r2SCAN+rVV10 predicts that Na5P3O10·6H2O in P-1, triclinic has a formation energy of -1.76 eV atom⁻¹. In experiments on it, the formation enthalpy is -6194.8 kJ/mol for Na5P3O10(H2O)6, or -1.7835 eV/atom (298.15 K).
DFT-r2SCAN gives Au2 Si2 Th1 in I4/mmm, tetragonal a formation energy of -0.57 eV atom⁻¹.
DFT-r2SCAN predicts that O9 Sr3 W2 in R-3c, rhombohedral has a formation energy of -2.87 eV atom⁻¹.
DFT-r2SCAN predicts that Co1 Ge8 Y4 in Pmm2, orthorhombic has a formation energy of -0.65 eV atom⁻¹.
DFT-r2SCAN predicts that B2 Ru1 Y1 in Pnma, orthorhombic has a formation energy of -0.65 eV atom⁻¹.
DFT-r2SCAN predicts that Ag1 Ir1 Tb4 in F-43m, cubic has a formation energy of -0.54 eV atom⁻¹.
r2SCAN+rVV10 predicts that ordered AlSb0.5P0.5 in I-42d, tetragonal has a formation energy of -0.45 eV atom⁻¹.
DFT-r2SCAN predicts that La2 O4 Zn1 in Pnma, orthorhombic has a formation energy of -3.07 eV atom⁻¹.
DFT-r2SCAN predicts that open-framework Si (Si24) has a formation energy of 0.11 eV atom⁻¹.
DFT-r2SCAN predicts that Ba2 Cd3 Sn1 in Fmmm, orthorhombic has a formation energy of -0.51 eV atom⁻¹.
DFT-r2SCAN predicts that kappa-Ga2O3 has a formation energy of -2.07 eV atom⁻¹. Experiment gives Ga2O3 (C2/m) a formation enthalpy of -1080 kJ/mol, or -2.239 eV/atom (298 K).
r2SCAN+rVV10 predicts that Na2ZnSiO4 in Pc has a formation energy of -2.38 eV atom⁻¹.
DFT-r2SCAN predicts that Heusler MgPd2In has a formation energy of -0.70 eV atom⁻¹.
DFT-HSE06 gives CaGa2S4 in P21/c a formation energy of -1.26 eV atom⁻¹.
DFT-HSE06 gives Al1 P1 Si1 in P3m1, trigonal a formation energy of -0.44 eV atom⁻¹.
DFT-HSE06 predicts that HfPS in Immm has a formation energy of -1.41 eV atom⁻¹.
DFT-r2SCAN predicts that Ga2 Ir1 Si2 in C2/m, monoclinic has a formation energy of -0.24 eV atom⁻¹.
DFT-r2SCAN gives Li2 O7 Si3 in Pbcm, orthorhombic a formation energy of -2.88 eV atom⁻¹.
DFT-HSE06 gives Gd2Ti2O5Te2 in I4/mmm a formation energy of -2.79 eV atom⁻¹.
r2SCAN+U predicts that Ga1 Mo2 Ni1 O8 in P1, triclinic has a formation energy of -1.86 eV atom⁻¹.
DFT-r2SCAN predicts that Hf2 N1 Ti1 in P63/mmc, hexagonal has a formation energy of -0.94 eV atom⁻¹.
DFT-r2SCAN gives Cd1 Ho2 Te4 in Fd-3m, cubic a formation energy of -1.34 eV atom⁻¹.
DFT-r2SCAN predicts that Cr3 In1 S8 Zn2 in R-3m, rhombohedral has a formation energy of -0.99 eV atom⁻¹.
DFT-r2SCAN gives N4 O9 Ra3 Si6 in P3, trigonal a formation energy of -2.59 eV atom⁻¹.